First-principles data

Crystal & System & Method & Remark & Result \\
\hline
bare Si(100) slab with p(2×2) dimer buckling & Si atom (bonded to 3 H and N; one of 3 alike) of intact adsorbed trisilylamine, coverage 0.85 per nm² & r²SCAN ΔSCF on r²SCAN+rVV10 geometries & its lab check passed, but had no case like this; at best metastable, as a reacted form is lower & Si 2p3/2 core-level binding energy (CLBE, from the surface's pre-adsorption vacuum level, aligned to one measured peak) 106.69 eV; ΔE$_B$(Si 2p3/2) relative to the substrate line 2.45 eV; Si 2p3/2 core-level shift excluding final-state screening, relative to the same line of the substrate 1.11 eV; Si 2p3/2 XPS shift due to final-state effects, measured from the substrate's own peak 1.34 eV \\
Si-terminated bare CoSi$_2$(111) surface (outermost trilayer Si-Co-Si) & surface Si atom (bonded to 3 Co and 2 Si, and to Zn of the adsorbate; level with the adsorbate-free surface's top heavy atom; one of 3 alike) beside reacted ZnEt2 (split into C2H5Zn (on Co and Si) and C2H5 (on Si)), coverage 0.91 per nm² & r²SCAN ΔSCF on r²SCAN+rVV10 geometries & its lab check passed, but had no case like this; other products may be lower & Si 2p3/2 BE (vs. E$_F$, one-point calibration to experiment) 98.64 eV; ΔE$_B$(Si 2p3/2) relative to the substrate line -0.75 eV; Si 2p3/2 core-level shift excluding final-state screening, relative to the same line of the substrate -0.48 eV; Si 2p3/2 XPS shift due to final-state effects, measured from the substrate's own peak -0.27 eV \\
bare NiSi (010) substrate (Pnma axes, b < a, c) & surface Si atom (bonded to 4 Ni and Si, and to O of the adsorbate; level with the adsorbate-free surface's top heavy atom) beside intact adsorbed iPrOH, coverage 0.89 per nm² & r²SCAN ΔSCF on r²SCAN+rVV10 geometries & its lab check passed, but had no case like this; the thin slab distorts; the surface is metastable, as it has a lower form & Si 2p3/2 BE (vs. E$_F$, one-point calibration to experiment) 100.03 eV; ΔE$_B$(Si 2p3/2) relative to the substrate line 0.46 eV; Si 2p3/2 core-level shift excluding final-state screening, relative to the same line of the substrate 0.35 eV; Si 2p3/2 XPS shift due to final-state effects, measured from the substrate's own peak 0.11 eV \\
clean m-ZrO$_2$(-111) & Si atom (in SiH3; bonded to 3 H, and to O of the surface) of reacted trisilylamine (split into SiH3 (on O) and H6NSi2 (on Zr)), coverage 0.75 per nm² & PBEsol ΔSCF on r²SCAN+rVV10 geometries & its lab check passed, but had no case like this; other products may be lower & Si 2p3/2 core-level binding energy (CLBE, from the surface's pre-adsorption vacuum level, aligned to one measured peak) 106.34 eV \\
(2×2) phase of fcc-site O on Ir(111) at 1/4 ML coverage & Si atom (bonded to 2 H and 2 Cl) of intact adsorbed SiH2Cl2, coverage 0.98 per nm² & r²SCAN ΔSCF on r²SCAN+rVV10 geometries & its lab check passed, but had no case like this; at best metastable, as a reacted form is lower & Si 2p3/2 BE (vs. E$_F$, one-point calibration to experiment) 101.63 eV \\
bare (0001)-oriented β-Si$_3$N$_4$ surface & surface Si atom (bonded to 3 N, and to N of the adsorbate; 0.2 Å below the adsorbate-free surface's top heavy atom; one of 3 alike) beside intact adsorbed Hf(NMe2)4, coverage 0.67 per nm² & HSE06 ΔSCF on r²SCAN+rVV10 geometries & its lab check passed, but had no case like this; the surface is metastable, as it has a lower form; partly dissociated, with a bond stretched by over 18% & Si 2p3/2 core-level binding energy (CLBE, from the surface's pre-adsorption vacuum level, aligned to one measured peak) 107.10 eV; ΔE$_B$(Si 2p3/2) relative to the substrate line 0.29 eV \\
bare NiAl(110) & Si atom (bonded to H and 3 C) of intact adsorbed SiHMe3, coverage 1.08 per nm² & PBEsol ΔSCF on r²SCAN+rVV10 geometries & its lab check passed, but had no case like this & Si 2p3/2 BE (vs. E$_F$, one-point calibration to experiment) 100.17 eV \\
Si$_{0.5}$Ge$_{0.5}$(100)(2×1) surface with one hydrogen atom bonded to each end of every dimer & surface Si atom (bonded to H, Si and Ge, and to Cl of the adsorbate; level with the adsorbate-free surface's top heavy atom) beside reacted GeCl4 (split into Cl3Ge (on Ge) and Cl (on Si)), coverage 0.82 per nm² & PBEsol ΔSCF on r²SCAN+rVV10 geometries & its lab check passed, but had no case like this; one random arrangement of the alloy; other products may be lower & Si 2p3/2 core-level binding energy (CLBE, from the surface's pre-adsorption vacuum level, aligned to one measured peak) 104.97 eV; ΔE$_B$(Si 2p3/2) relative to the substrate line 0.89 eV \\